Computed values

Sc8AsP3Se4 (space group No. 166) by HSE -> E_form -1.8 eV/atom
InAlTe3 (space group P21/c) by r²SCAN -> E_form -0.5 eV/atom
Sr2SnSbP (space group Cm) by HSE -> E_form -0.8 eV/atom
Pd3Ni3AgAu2In6 (space group No. 146) by r²SCAN -> E_form -0.3 eV/atom